First-principles data

Calculations on Lu5Ga3 (P63/mcm) with r2SCAN meta-GGA yield a mean atomic volume of 23.8 Å³/atom.